DFT results

Within GGA-PBEsol, Cl substituting for Te (site 6 of 8) in Cd3Zn5Te8 in Cm (1 in 24) (remark: doubtful) is found to have a substitution energy of 0.2 eV.

Within HSE06, ZnMg3S4 in Fmm2 is found to have a volume of 22 Å³ per atom.

Within HSE06, Ti2ZrMoC4(11-20) in R3m (thickness t = 6.2 Å) is found to have a density of states within about 0.2 eV of the Fermi level of 0.263 states/eV per atom.

Ta5Rh in Cmmm was studied in PET-MAD-S 1.6 (machine-learned potential) (remark: without LO-TO splitting), where its highest zone-center phonon frequency equals 169 cm⁻¹.

Ga substituting for Pd in TaPd2 in Immm (1 in 18) was studied in r²SCAN, where its substitution energy equals 0.1 eV.

Within r2SCAN+D3(BJ), Bi substituting for Te (6-fold site) in a sheet of As4S3Te3 (1 in 6) (remark: doubtful: it includes the strain energy of another functional's geometry) is found to have a substitution energy of 0.7 eV.

The neutral V(I) defect (4-fold site) in O2I in P21/c (supercell size: 24 atoms) was studied in rVV10, where its net spin moment of the cell equals 1 μB and its largest spin moment on one atom equals 0.227 μB.

Within HSE12s, FeCoPt in I4mm is found to have a density of states within about 0.2 eV of the Fermi level of 0.289 states/eV per atom, a spin polarisation near the Fermi level of -32.26 % and a largest spin moment on one atom of 3.566 μB.

Within r²SCAN, the (110) surface of CoNiZnGe in F-43m (4.0 Å film) is found to have a net magnetic moment of 0.5 μB per atom.

Fe3Ge(110) in Fm-3m (thickness t = 8.0 Å) was studied in GGA-PBEsol, where its mean distance to the nearest neighbour equals 2.426 Å, its distance between the film's outermost nuclei equals 6.427 Å and its shortest distance between two atoms equals 2.414 Å.

The Fe(Ru) defect in SrRu2GeAs in I4mm (1/10 substitution) was studied in r2SCAN+rVV10, where its density of states within about 0.4 eV of the Fermi level equals 0.505 states/eV per atom.

The (001) surface of FePd3Cu in Cmcm (7.7 Å film) was studied in GAM, where its work function equals 4.5 eV.

Within r2SCAN+SOC, Y6As2PTe3 in P-1 is found to have a density of states within about 0.4 eV of the Fermi level of 0.342 states/eV per atom.

AuInBi(11-20) in P63mc (thickness t = 4.5 Å) was studied in r²SCAN, where its work function equals 4.2 eV.

SrPb2B3P3O15 in C2 was studied in TM (remark: doubtful), where its mean electron effective mass equals 1.42 electron masses.

Within LDA, a (101) film of Ti2WSi2 (about 11 Å thick (on the ordered crystal's own axes), with Zr for the outermost Ti) is found to have a work function of 3.9 eV.